Compound & Symmetry & Case & Functional & ¹¹B nuclear quadrupole coupling eQV_zz/h [MHz] & Voronoi atomic spin population ρ [electrons] \\
\hline
BN & F-43m & Mn on B's site, charge +1, spin 1/2, about D2d symmetry, nucleus: B with 4 N at 1.54 to 1.57 Å, 2.61 Å from the atom with the most spin, mean of 4 alike & r2SCAN on HSE06 geometries & 0.53 & 0.012 \\